DFT results

Formula & Symmetry & Functional & Result \\
\hline
Y$_{2}$Pt$_{3}$AgAl$_{4}$ & P-4m2 & DFT-r2SCAN & mean Bader basin volume (Y) 15.9 Å³; mean Bader basin volume (Pt) 33.7 Å³; mean Bader basin volume (Ag) 22.9 Å³; mean Bader basin volume (Al) 7.6 Å³ \\
Na2AgCaBr5 & Cmc21 & r²SCAN+rVV10 & field gradient Vzz (Ag) -5.44 ×10²¹ V/m²; field gradient's asymmetry (Ag) 0.34; field gradient Vzz (Ca) -0.38 ×10²¹ V/m²; field gradient's asymmetry (Ca) 0.58; quadrupole coupling size (Ca) 0.374 MHz; highest NQR line (Ca) 0.077 MHz \\